rev-vdW-DF2//r2SCAN+rVV10 run on methylated amorphous SiO2 (a model of SiOCH), with 2.8 Si-CH3 and 1.4 OH per nm², reaction O-H* + Ta(NtBu)(NMe2)3 → O-Ta(NtBu)(NMe2)2* + HNMe2 (Ta(NtBu)(NMe2)3 = (tert-butylimido)tris(dimethylamido)tantalum) at a full inhibitor layer of (dimethylamino)trimethylsilane (bound by SiMe3(NMe2) + H* → SiC3H9* + C2H7N; 0.7 per nm²), 1.45 nm² cell (remark: not checked against measurements; one patch of a glass that a learned potential made; the slab may have a lower form) finished: energy of the transition state with respect to the separated reactants = -0.21 eV, activation barrier from the adsorbed state = 0.65 eV, energy of the adsorbed products relative to the separated reactants = -1.14 eV, reaction energy from the separated reactants to the separated products = -0.67 eV